Simulation summary

[r2SCAN+rVV10] C19H15OP (space group P-1): per-atom electron population of the occupied C(2p) states = 2.9, centroid of the occupied C 2p PDOS (E_VBM = 0) = -4.85 eV, per-atom electron population of the occupied H(1s) states = 0.7, centroid of the occupied H 1s PDOS (E_VBM = 0) = -5.98 eV, per-atom electron population of the occupied P(3p) states = 2.8, centroid of the occupied P 3p PDOS (E_VBM = 0) = -2.80 eV
[r2SCAN] Pd2Mg3Sc (space group #26): unscreened intraband plasma energy = 4.40 eV, lowest bare plasma energy over all polarisations = 3.92 eV, lowest plasmon excitation energy = 10.85 eV, LSPR quality factor −ε′/ε″ (λ = 633 nm) = 0.79, total solar absorptance of an opaque surface = 30 %, T_vis of a 10 nm film = 31 %
[r2SCAN+rVV10] EuGeBr4 (space group C2): net spin moment = 1.17 Bohr magnetons per atom
[r2SCAN] SnAu4Cu4 (space group #87): C11 = 168 GPa, C12 = 98.1 GPa, C13 = 110 GPa, C33 = 128 GPa, C44 = 17.8 GPa, C66 = 7.4 GPa
[r2SCAN+U shifted to the HSE06 gap] FeRb2O4 (space group #62): direct absorption onset at α = 1 μm⁻¹ = 3.57 eV, calculated absorption threshold measured from the band-gap energy = 0.00 eV, direct absorption onset at α = 10 μm⁻¹ = 3.70 eV, direct contribution to the absorption coefficient at 589 nm = 0.00 per μm, η_max of an ideal 0.5 μm thick solar cell (direct transitions only) = 1.0 %
[r2SCAN] Au4Ag4Ca3 (space group #71): interband contribution to ε_2 at 3 eV = 4.3, interband contribution to ε_2 at 5 eV = 4.8
[r2SCAN] Sn3FeAg2Se8 (space group #166): density of states at the Fermi level = 0.082 per eV per atom
[r2SCAN shifted to the HSE06 gap] RhLi2Rb3F9 (space group #164): calculated absorption threshold measured from the band-gap energy = 0.09 eV, direct absorption onset at α = 10 μm⁻¹ = 5.15 eV, direct contribution to the absorption coefficient at 589 nm = 0.00 per μm, η_max of an ideal 0.5 μm thick solar cell (direct transitions only) = 4.8 %
[r2SCAN] Zn11YSi (space group #12): formation energy = -0.14 eV/atom
[r2SCAN+U shifted to the HSE06 gap] CrAlNa2O4 (space group #10): long-wavelength limit of the optical refractive index n_∞ = 1.79, high-frequency dielectric constant ε_∞ = 3.21, refractive index at 589 nm = 1.82, optical birefringence (λ → ∞) = 0.098, optical birefringence at 589 nm = 0.106, V-number = 45
[r2SCAN] Zn5Pt2La (space group #71): spectral width of the indefinite-permittivity range = 0.00 eV, average imaginary part of the interband relative permittivity (800–2500 nm) = 50
[HSE06] Na3Sr3GaAs4 (space group P63mc): calculated smallest direct gap = 1.07 eV, calculated energy gap including spin-orbit interaction = 1.03 eV
[r2SCAN] Y2Ag3BiSe6 (space group C2/m): per-atom electron population of the occupied Se(4p) states = 4.8, centroid of the occupied Se 4p PDOS (E_VBM = 0) = -2.68 eV
[HSE06] Tl2MoO2F4 (space group Ama2): calculated smallest direct gap = 4.30 eV, calculated energy gap including spin-orbit interaction = 4.15 eV, calculated direct band gap with SOC = 4.25 eV
[r2SCAN+U] InVO(PO4) (space group P-1): electron band mass = 7.10 m₀
[r2SCAN+rVV10] C2H9GeNO (space group #62): formation energy = -0.11 eV/atom